First-principles data

Calculations on a single Sn adatom at an A step (with a square microfacet) of Cu(111) with r2SCAN+rVV10 yield an energy change on moving from the terrace to the foot of the step of -0.908 eV.

Calculations on the gas-phase reaction between Al(C2H5)3 and atomic H yielding Al(CH3CH)(C2H5)2 and H2 by abstraction with ωB97X-D3(BJ) yield a S(products) − S(reactants) at 298 K and 1 bar of 26.0 J/(mol K) and a vibrational zero-point term in ΔrH of -6.4 kJ mol⁻¹.

With HSE06 (partly with r2SCAN force constants) + T-matrix and Boltzmann transport, we obtain for interstitial F in α-Al2O3 in R-3c (charge +1, no free-carrier scattering, averaged over directions) (remark: the same calculation in r2SCAN missed its lab check on dopants that give free carriers; the defect's scattering is probably a little low; may not be converged in the phonon mesh) a lattice thermal conductivity (LTC) with 1 × 10^17 defects/cm^3 at T = 300 K of 37.3 W/(m K), a κL at 300 K with 1 × 10¹⁸ defects/cm³ of 37.2 W/(m K), a lattice thermal conductivity at 300 K for a defect concentration of 1 × 10¹⁹ cm⁻³ of 35.9 W/(m K), a phonon thermal conductivity at 300 K and a defect density of 1 × 10²⁰ cm⁻³ of 28.2 W/(m K) and a phonon thermal conductivity at 300 K and a defect density of 1 × 10²¹ cm⁻³ of 13.8 W/(m K).

With r2SCAN on HSE06 geometries, we obtain for substitutional oxygen on the nitrogen site paired with substitutional oxygen on the nitrogen site (O(N)–O(N)) in wurtzite aluminum nitride in P63mc, no. 186 (charge -1, spin 1/2, about C1 symmetry, nucleus: Al with 4 N at 1.85 to 1.90 Å, 5.32 Å from the atom with the most spin) (remark: this charge is never the stable one; the isotropic part lacks core polarization) an isotropic ²⁷Al HFCC of 29.2 MHz and a ²⁷Al anisotropic hyperfine constant b (A∥ = a + 2b) of 1.44 MHz.

With r2SCAN-D4/SMD//B3LYP-D4, we obtain for the aqueous oxidation of the Ge-Ge bond of Ge(GeH3)(OH)2-GeH3 (a cluster model of germanium) by H2SO5 (3 further explicit waters, etchant at 1 mol/L, its parts already together, multistep oxidation) (remark: this method missed its lab check; ωB97M-V's barriers for Ge and SiGe are far above those from measured etch rates) a ΔG‡(25 °C, largest rise from reactants or any earlier minimum) of 59.5 kJ mol⁻¹ and a log₁₀(k_TST/s⁻¹) per bond (25 °C, [preassociated etchant] = 1 M) of 2.4.

With RPBE at r2SCAN's lattice, we obtain for substitutional aluminum on the silicon site paired with substitutional tin on the silicon site (Al(Si)–Sn(Si)) in α-quartz silica (charge 0, C1 symmetry) an average Al–O bond length over 3 bonds to the defect Al of 1.737 Å.

Calculations on CH3N(CH3)CH2CH2N(a) → CH3N(CH2)CH2CH2N(a) + H(a) on the Al-terminated (10-11) face of Ni2Al3 with rev-vdW-DF2 yield a C-H separation at the saddle point for the dissociating bond of 1.55 Å, a ν_imag of the transition state (magnitude, slab frozen) of 1385 cm-1, a net atomic Bader charges summed over the adsorbate in the transition state of -2.66 e and a ΔZPE‡ (forward) of -0.23 eV.

With r2SCAN+rVV10, we obtain for a slab model of the monoclinic Hf0.5Zr0.5O2 (001) surface (P21/c, free-standing, 6 cation layers) (Hf and Zr in alternate planes, 2×1 cell, bare, doped with 1 Ta for Hf and 1 N for O per 53 Å² cell, dopants in the middle layers) (remark: not checked against measurements) a mean bond-vector displacement upon doping in cation plane 1, counted from the undoped film's higher-vacuum-level face of 0.01 Å, a mean bond-vector displacement upon doping in cation plane 2, counted from the undoped film's higher-vacuum-level face of 0.02 Å, a mean bond-vector displacement upon doping in cation plane 3, counted from the undoped film's higher-vacuum-level face of 0.04 Å, a mean bond-vector displacement upon doping in cation plane 4, counted from the undoped film's higher-vacuum-level face of 0.06 Å, a mean bond-vector displacement upon doping in cation plane 5, counted from the undoped film's higher-vacuum-level face of 0.03 Å and a mean bond-vector displacement upon doping in cation plane 6, counted from the undoped film's higher-vacuum-level face of 0.01 Å.